First-principles data

[LAK + Landauer transport] asymmetric Σ9 [1-10] (11 11 -1)//(-1-11) tilt boundary in face-centered cubic rhodium (remark: the same calculation in r2SCAN missed its lab check): specific resistance = 0.386 fΩ m², electron reflection coefficient R (mean), (11 11 -1) side incidence = 48.1 %, electron reflection coefficient R (mean), (-1-11) side incidence = 45.7 %, Landauer G/A = 1.216 ×10¹⁵ S/m²
[PBEsol with spin–orbit coupling + Landauer transport] Σ99 (771)[1-10] symmetric tilt grain boundary in fcc Au (remark: the same calculation in r2SCAN missed its lab check; a lower structure may exist; may depend on the cell's size): specific resistance = 0.121 fΩ m², mean reflection coefficient for electrons = 9.79 %, Landauer G/A = 0.8075 ×10¹⁵ S/m²
[r2SCAN + Landauer transport] Mo-Mo contact between bcc (110) faces with interfacial F at 3.6 at/nm², listed from the bottom up, close-packed rows parallel (remark: this method missed its lab check on sharp joins of pure metals; an idealized interface): specific resistance = 0.384 fΩ m², mean reflection coefficient for electrons = 30.7 %, Landauer G/A = 0.8008 ×10¹⁵ S/m²
[r2SCAN + Landauer transport] the asymmetric 78.6° tilt grain boundary about [110], (0 0 1)/(-7 7 2) in CsCl-type NiAl (remark: this method missed its lab check on pure metals' clean boundaries): specific resistance = 0.750 fΩ m², electron reflection coefficient R (mean), (0 0 1) side incidence = 41.2 %, electron reflection coefficient R (mean), (-7 7 2) side incidence = 44.9 %, Landauer G/A = 0.5747 ×10¹⁵ S/m²
[LAK + Landauer transport] Σ57 (445)[1-10] symmetric tilt grain boundary in CsCl-type RuAl (remark: the same calculation in r2SCAN missed its lab check on pure metals' clean boundaries): specific resistance = 1.48 fΩ m², mean reflection coefficient for electrons = 67.3 %, Landauer G/A = 0.4543 ×10¹⁵ S/m²
[PBEsol + Landauer transport] bcc Mo(110) / 14.2 O atoms per nm² / bcc W(110) junction, listed from the bottom up, strained by up to 0.3%, close-packed rows parallel (remark: the same calculation in r2SCAN missed its lab check on sharp joins of pure metals; an idealized interface): specific resistance = 4.05 fΩ m², electron reflection coefficient R (mean), bottom Mo side incidence = 83.3 %, average electron reflection coefficient, incident from the top W = 77.6 %, Landauer G/A = 0.1987 ×10¹⁵ S/m²
[LAK + Landauer transport] Σ75 (7-51)[11-2] symmetric tilt grain boundary in CsCl-type IrAl (remark: the same calculation in r2SCAN missed its lab check on pure metals' clean boundaries; may not be converged): specific resistance = 8.78 fΩ m², mean reflection coefficient for electrons = 71.3 %, Landauer G/A = 0.08119 ×10¹⁵ S/m²
[r2SCAN + Landauer transport] asymmetric 48.9° grain boundary (1 -4 0)/(-10 -2 7) (Σ51) in fcc Cu (remark: this method missed its lab check): specific resistance = 0.196 fΩ m², electron reflection coefficient R (mean), (1 -4 0) side incidence = 17.5 %, electron reflection coefficient R (mean), (-10 -2 7) side incidence = 19.2 %, Landauer G/A = 0.9372 ×10¹⁵ S/m²
[r2SCAN + Landauer transport] Σ19 (331)[1-10] symmetric tilt grain boundary in fcc Ir (remark: this method missed its lab check): specific resistance = 0.656 fΩ m², mean reflection coefficient for electrons = 56.6 %, Landauer G/A = 0.8623 ×10¹⁵ S/m²
[r2SCAN + Landauer transport] the Σ3 (111)[1-10] symmetric tilt grain boundary in bcc W (remark: this method missed its lab check): specific resistance = 1.47 fΩ m², mean reflection coefficient for electrons = 55.3 %, Landauer G/A = 0.3772 ×10¹⁵ S/m²
[LAK + Landauer transport] the bcc W(110) / 7 atomic planes of hcp Ti(0001) / bcc W(110) junction, listed from the bottom up, matched at 15:14:15 surface cells, strained by up to 1.3%, close-packed rows parallel (remark: the same calculation in r2SCAN missed its lab check on sharp joins of pure metals; an idealized interface): specific resistance = 5.50 fΩ m², mean reflection coefficient for electrons = 79.6 %, Landauer G/A = 0.1447 ×10¹⁵ S/m²
[PBEsol + Landauer transport] twin boundary on the (21-32) plane of hcp Os (remark: the same calculation in r2SCAN missed its lab check): specific resistance = 1.05 fΩ m², mean reflection coefficient for electrons = 58.1 %, Landauer G/A = 0.5504 ×10¹⁵ S/m²
[r2SCAN + Landauer transport] (201)[010] symmetric tilt GB in C11b-structure WSi2 (remark: this method missed its lab check on pure metals' clean boundaries; a lower structure may exist; sensitive to the cell, as the crystal has few channels; may not be converged): specific resistance = 5.93 fΩ m², mean reflection coefficient for electrons = 44.8 %, Landauer G/A = 0.07552 ×10¹⁵ S/m²
[PBEsol + Landauer transport] Σ15 (5-12)[11-2] symmetric tilt grain boundary in fcc Ag (remark: the same calculation in r2SCAN missed its lab check): specific resistance = 0.132 fΩ m², mean reflection coefficient for electrons = 10.4 %, Landauer G/A = 0.7859 ×10¹⁵ S/m²
[r2SCAN + Landauer transport] the Σ5 (310) twin boundary in B20 CoSi (remark: this method missed its lab check on pure metals' clean boundaries; sensitive to the cell, as the crystal has few channels; may not be converged): specific resistance = 34.2 fΩ m², mean reflection coefficient for electrons = 69.2 %, Landauer G/A = 0.02025 ×10¹⁵ S/m²
[PBEsol + Landauer transport] C11b MoSi2(110) / CsCl-type RhAl(110) junction, listed from the bottom up, matched at 8:11 surface cells, strained by up to 2.2%, each crystal's close-packed rows turned from the last one's by 13° (remark: the same calculation in r2SCAN missed its lab check on sharp joins of pure metals; an idealized interface; sensitive to the cell, as the crystal has few channels): specific resistance = 15.2 fΩ m², average reflection probability for electrons incident from the lower MoSi2 = 58.2 %, R̄ for electrons incident from the upper RhAl = 88.7 %, Landauer G/A = 0.04830 ×10¹⁵ S/m²